MeSH adsorbed on fluorinated α-Al2O3(0001), with 15.3 bridging F per nm², coverage 0.73 per nm², intact
functional: RPBE-D3//r²SCAN+rVV10
remark: not checked against measurements
E_slab+ads − E_slab − E_ads,free: -0.23 eV